Within transition-state theory on rev-vdW-DF2//r²SCAN+rVV10 (no better than guessing on published processes), the initial uptake of tricarbonyl(trimethylenemethane)ruthenium after the inhibitor 3-hexyne (100 Pa; a full layer wherever it stays) on bare Ru(0001) against SiOCH (modelled by methylated amorphous SiO2 with 2.8 Si-CH3 and 1.4 OH per nm²) (10 Pa precursor partial pressure) (remark: this method missed its lab check on sticking probabilities; first steps on ideal surfaces, not a film's selectivity; one patch of a glass that a learned potential made; the slab may have a lower form; this approach missed its lab check on selectivity; uptake on Ru(0001) is rough; uptake on SiOCH may be too low) is found to have a log10 of the uptake rate on Ru(0001) over that on SiOCH (150 °C) of -13.8.